| compound | method | d_min(adatom–Ni) at the saddle point of the lowest-energy hopping path [Å] | zTS − z_top(clean) for the lowest-barrier hop [Å] | net Bader charge at the saddle point of the lowest-energy hopping path [e] | magnitude of the adatom's Hirshfeld magnetic moment (spin only) at the easiest hop's transition state [μ_B] |
|---|---|---|---|---|---|
| individual platinum atom adsorbed on the (111) surface of nickel under an equibiaxial compressive strain of 1.5% | RPBE | 2.39 | 1.93 | -0.39 | 0.41 |